Simulation summary

* ThCd2 [P6/mmm]: mBEEF (remark: doubtful) electronic density of states near the Fermi level (within about 0.2 eV) 0.848 states/eV per atom, average Fermi velocity 4.214 10⁵ m/s
* ordered InAs$_{0.4}$Sb$_{0.6}$(100) slab [C2/m, no. 12], slab thickness = 11.9 Å: HSE06 hybrid DFT (remark: doubtful: the cells may differ in a second way, such as a distortion that only some of them made, so their differences needn't come from the stated change) electronic density of states near the Fermi level (within about 0.2 eV) 0.268 states/eV per atom
* Pd$_5$Au$_4$Bi intermetallic [P4/mmm, no. 123], (110) surface, slab thickness = 7.1 Å: WC electronic density of states near the Fermi level (within about 0.2 eV) 0.609 states/eV per atom
* YTe$_2$ (yttrium telluride) [P4/nmm, no. 129]: WC electronic density of states near the Fermi level (within about 0.2 eV) 0.190 states/eV per atom
* HfIrCoAl intermetallic [F$\bar{4}$3m, no. 216], (110) surface, slab thickness = 8.7 Å: DFT-LDA electronic density of states near the Fermi level (within about 0.2 eV) 0.606 states/eV per atom, largest local magnetic moment (spin contribution) 0.000 Bohr magnetons
* Au$_8$Zn$_2$Sn intermetallic [C2/m, no. 12], (100) surface, slab thickness = 14.1 Å: HSE06 hybrid DFT electronic density of states near the Fermi level (within about 0.2 eV) 0.235 states/eV per atom
* Hf$_3$Zr$_2$N$_4$ (hafnium zirconium nitride) [C2/m, no. 12], (110) surface, slab thickness = 9.0 Å: HSE06 hybrid DFT electronic density of states near the Fermi level (within about 0.2 eV) 0.375 states/eV per atom
* TaIr$_4$Al$_5$ intermetallic [P4/mmm, no. 123]: r2SCAN meta-GGA electronic density of states near the Fermi level (within about 0.2 eV) 0.214 states/eV per atom
* TiRu$_5$Si$_4$ (titanium ruthenium silicide) [P4/mmm, no. 123]: DFT (PBEsol) electronic density of states near the Fermi level (within about 0.2 eV) 0.234 states/eV per atom
* Mg$_5$HfAg$_4$ intermetallic [P4/mmm, no. 123]: HSE06 hybrid DFT electronic density of states near the Fermi level (within about 0.2 eV) 0.392 states/eV per atom
* Nb2W2Mo [Fmm2], (010) surface, 6.8 Å film: r2SCAN+rVV10 electronic density of states near the Fermi level (within about 0.2 eV) 0.949 states/eV per atom
* ZrTi$_2$Se$_6$ (zirconium titanium selenide) [C2/m, no. 12], two-dimensional structure, 2-layer: vdW-DF3-opt1 electronic density of states near the Fermi level (within about 0.2 eV) 0.227 states/eV per atom